Computed values

SrCdGa3 (I-4m2) was studied in r2SCAN+rVV10, where its ρ$_{calc}$ equals 6.25 g/cc, its decomposition energy (negative if stable) equals 12 meV/atom, its cohesive energy equals 2.91 eV/atom and its DOS at the Fermi level equals 0.23 per eV per atom.

Within DFT-r2SCAN, CdAl$_4$As$_4$S (No. 160) is found to have a clamped-ion permittivity ε$_∞$ computed with the r2SCAN functional of 7.64.